DFT results

interstitial H atom in the vicinity of the a-ZrO2/a-Al2O3 interface, 2.8 Å into the amorphous ZrO2 from interface 1, bonded to 1 O at charge +1, bonded to 2 Zr at charge -1 by TASK (remark: one site in one model; a metastable level in HSE06; the glass itself may hold the carrier; the H stays a proton, with its electrons on the stack's own atoms; its depth differs with its charge; the same calculation in HSE06 missed its lab check) → thermodynamic charge-state transition energy (+1/0) measured from the valence band top of amorphous ZrO2 4.19 eV